r2SCAN gives KSc8Hf4C9Cl6 [C2/m] a G of 39 GPa and a Young's modulus E of 98 GPa.

r2SCAN gives Zr6Tc3Ni13Si7 [R3m] a G of 93 GPa and a Young's modulus E of 243 GPa.

r²SCAN+rVV10 predicts that Tl3ScIn2Se6 [C2/m] has a G of 24 GPa and a Young's modulus E of 62 GPa.

r²SCAN+rVV10 gives NpB6O12 [R-3] a G of 26 GPa and a Young's modulus E of 66 GPa.

r2SCAN gives VMoO5 [Pnma] a G of 39 GPa and a Young's modulus E of 100 GPa.

r2SCAN gives NiRh4Ga3 [Pmmm] a G of 88 GPa and a Young's modulus E of 232 GPa.

r2SCAN predicts that ThCuAu8 [Cmcm] has a G of 27 GPa and a Young's modulus E of 77 GPa.

r²SCAN+rVV10 gives Hf4Sb2Te3S8 [P3] a G of 12 GPa and a Young's modulus E of 29 GPa.

r2SCAN predicts that ScB4 [P4/mbm] has a G of 106 GPa and a Young's modulus E of 266 GPa.

r2SCAN gives Cu11Se6 [P-1] a G of 9 GPa and a Young's modulus E of 25 GPa.

r2SCAN predicts that PaW2 [Fd-3m] has a G of 26 GPa and a Young's modulus E of 74 GPa.

r2SCAN gives ScZrMnAl3 [R3m] a G of 84 GPa and a Young's modulus E of 196 GPa.